Computed values

* Cl3 I1 Mo1 O1 in No. 1: rev-vdW-DF2 (remark: doubtful: the cell and its end members may not have kept one structure) enthalpy of mixing ΔH_mix from the I4 end members MoOCl4 and MoOI4 8.957 meV atom⁻¹
* Cl7 I1 Mo2 O2 in No. 1: rev-vdW-DF2 (remark: doubtful: the cell and its end members may not have kept one structure) enthalpy of mixing ΔH_mix from the I4 end members MoOCl4 and MoOI4 6.153 meV atom⁻¹